When TiSn2SSe5 (space group P3m1, No. 156) is calculated with PET-OMat-S+D3(BJ) (machine-learned potential), the isotropic shear modulus μ (Hill approximation) is 19.72 GPa, the VRH-averaged elastic modulus E is 49.89 GPa, the c11 is 107.5 GPa, the c12 is 32.39 GPa, the c13 is 16.57 GPa and the c33 is 32.18 GPa.

We ran rSCAN on MoPAs (space group Cm) and found that its DOS near EF (about ±0.2 eV) is 0.268 states/eV per atom.

We ran PET-OMat-S (machine-learned potential) on IrMo2Al (space group P4/mmm, No. 123) and found that its atomic volume is 15 Å³ per atom.

When CuCoS2 (space group P-6m2) is calculated with GGA-PBE, the net magnetization is 0.5 μ_B/atom.

We ran r²SCAN on TiTaSi2 (space group Pm, No. 6) (at 2.5 GPa) and found that its longest center-to-vertex distance in the Si coordination polyhedron is 2.937 angstrom and its volumetric strain is -1.610 %.

When MoReS4 (space group C2/m, No. 12) (+2% uniaxial strain along [001]) is calculated with r2SCAN+D3(BJ), the DOS near EF (about ±0.4 eV) is 0.404 states/eV per atom, the strain energy Es is 3.122 meV atom⁻¹ and the uniaxial normal stress (compression negative) is 2.738 GPa.

When AlTaO4 (space group Pbcn) (-0.5% biaxial strain in the (001) plane) is calculated with GGA-PBEsol, the calculated Eg^dir is 3.354 eV.

When 3R-tantalum disulfide (space group R3m, No. 160) (at 0.5 GPa) is calculated with r2SCAN+D3(BJ), the a-axis length is 3.316 angstrom, the c-axis lattice parameter is 18.15 angstrom, the density is 7.065 g/cm^3, the average distance from each atom to its closest neighbor is 2.464 angstrom, the minimum first-shell distance around Ta is 2.463 angstrom and the longest center-to-vertex distance in the Ta coordination polyhedron is 2.466 angstrom. In experiments on TaS2 (2s, P63/mmc) at ambient pressure, the density is 6.93 g/cm³ (x-ray). In experiments on TaS2 (3R, R3m) at ambient pressure, a = 3.32, c = 17.9 Å.